First-principles data

MgCu2SnOSe3 (Cm) was studied in MACE-MPA-0 (machine-learned potential), where its K0 equals 52 GPa.